Simulation summary

crystal & symmetry & theory & total magnetic moment per atom [Bohr magnetons per atom] \\
\hline
TiVC$_{2}$ & Pmmn, no. 59 & DFT-PBEsol & 0.00 \\